Within r²SCAN+D3(BJ), the (11-20) surface of La2ZnVO6 in R-3 (8.4 Å film) (remark: doubtful: it includes the strain energy of another functional's geometry) is found to have an E_surf of 1.27 J m-2.
Within WC, CsAsH2(010) in Cm, No. 8 (14.8 Å film) (remark: doubtful: it includes the strain energy of another functional's geometry) is found to have an E_surf of 0.14 J m-2.
ScCuOS(100) in P4/nmm, No. 129 (10.8 Å film) was studied in r2SCAN (remark: doubtful: the cells may differ in a second way, such as a distortion that only some of them made, so their differences needn't come from the stated change), where its E_surf equals 0.76 J m-2.
YMnSiN(100) in P4/nmm, No. 129 (3.6 Å film) was studied in HSE06 (remark: doubtful: it includes the strain energy of another functional's geometry), where its E_surf equals 1.66 J m-2.
Within TM, the (001) surface of RuO2 in C2/m (10.8 Å film) (remark: doubtful: it includes the strain energy of another functional's geometry) is found to have an E_surf of 1.16 J m-2.
Na2ZnPH(100) in P2_1/m, No. 11 (12.0 Å film) was studied in r²SCAN+rVV10, where its E_surf equals 0.39 J m-2.
The (100) surface of BaCoSi2 in Pmmn (3.9 Å film) was studied in LDA (remark: doubtful: it includes the strain energy of another functional's geometry), where its E_surf equals 1.40 J m-2.
The (010) surface of Zn2SnAs3 in Cc (12.2 Å film) was studied in HSE06 (remark: doubtful: it includes the strain energy of another functional's geometry), where its E_surf equals 0.65 J m-2.
Au6AgIn3(010) in P2_1/m, No. 11 (4.6 Å film) was studied in TM (remark: doubtful: it includes the strain energy of another functional's geometry), where its E_surf equals 0.99 J m-2.
CoPt3(110) in Pmmm, No. 47 (8.8 Å film) was studied in MEAM (force field), where its E_surf equals 1.80 J m-2.
Within HSE06, CaCu2Zn2(100) in I4/mmm, No. 139 (6.2 Å film) (remark: doubtful: it includes the strain energy of another functional's geometry) is found to have an E_surf of 0.89 J m-2.
BaMgS2(100) in Pnma, No. 62 (3.6 Å film) was studied in HSE06, where its E_surf equals 0.54 J m-2.